TiNbRu2 [P4/mmm]; PBE; density of states within about 0.2 eV of the Fermi energy 0.798 states/eV per atom; average band velocity magnitude at E$_F$ 3.381 10⁵ m/s
ordered Mg$_{0.6}$Zn$_{0.4}$O [C2/m]; LDA; incompressibility 187 GPa
ordered In$_{0.8}$Al$_{0.2}$P$_{0.4}$As$_{0.6}$(100) slab [I$\bar{4}$m2], 8.4 Å thick layer; r2SCAN+D3(BJ) (remark: doubtful: it includes the strain energy of another functional's geometry); surface formation energy 0.80 J/m2
RuCo3Ni2 [P3m1]; PET-OMat-S (machine-learned potential); isotropic shear modulus μ (Hill approximation) 97.10 GPa; Young's modulus (Voigt–Reuss–Hill average) 249.8 GPa; c$_{11}$ 345.7 GPa; c$_{12}$ 141.9 GPa; c$_{13}$ 110.5 GPa; c$_{33}$ 340.1 GPa
AlIn2GaP3As [Cm]; PBE; ω$_{max}$(Γ) of the simulation cell 407.4 cm-1; formation energy referenced to the Cm phases of In$_3$GaP$_3$As and Al$_3$GaP$_3$As 0.966 meV atom⁻¹
CuAu-I Ga$_{0.5}$Al$_{0.5}$As, neutral aluminum-on-gallium antisite defect (Al$_{Ga}$), supercell size: 32 atoms, reference: pure elements; LDA (remark: doubtful: it includes the strain energy of another functional's geometry); formation energy E$_f$ -0.35 eV
orthorhombic Ag$_2$Se(001) slab, 3.8 Å thick layer; PBEsol (remark: doubtful: it includes the strain energy of another functional's geometry); surface formation energy 0.47 J/m2
Ba3SrS4 [Pm-3m]; PBE+D3 (remark: doubtful); formation energy referenced to the Fm$\bar{3}$m phases of SrS and BaS -68.53 meV atom⁻¹
beta-H$_2$NiO$_2$, nanosheet, number of layers: 2; rev-vdW-DF2; ionization energy 2.59 eV
C15b CaMgNi$_4$, neutral boron in an interstitial position (B$_{i}$), supercell size: 24 atoms, reference: pure elements; LDA (remark: doubtful: it includes the strain energy of another functional's geometry); formation energy E$_f$ 0.67 eV
CoCuSn2 [P-3m1]; PBE; density of states within about 0.2 eV of the Fermi energy 0.635 states/eV per atom; average band velocity magnitude at E$_F$ 5.493 10⁵ m/s
ordered In$_{0.2}$Ga$_{0.4}$Al$_{0.4}$As [Cm]; PBEsol; lattice parameter a 7.045 angstrom; b-axis length 4.067 angstrom; lattice parameter c 16.81 angstrom